Simulation summary

compound, space group, system, theory, computed electronic band gap [eV], experiment
wurtzite magnesium oxide, "P6₃mc, no. 186", lattice fixed to that of ZnO, PBEsol, 3.63, unstrained MgO (Fm-3m): band gap = 7.6 eV
Zr₄S₅Se₃, -, free-standing 2D crystal, HSE06@PBE, 1.57, -
LaSc2FeO6, R3, -, PBE, 1.36, -
La₂WO₆, "R3̄, no. 148", -, GW (G₀W₀@PBEsol), 4.73, -
WMoS₄, -, "free-standing 2D crystal, +1.5% in-plane uniaxial strain perpendicular to the shortest lattice vector", PBE, 0.00, -
W₂GeSi₃, "Amm2, no. 38", under biaxial strain of +1.5% in the (100) plane, r2SCAN, 0.00, -
CuGaW2O8, P2, +2.25% shear strain between [001] and [010], PBEsol, 0.59, -
Ni4AuCuSn2, R-3m, "-3.6% biaxial strain in the (10-10) plane, other dimensions held", r2SCAN, 0.00, -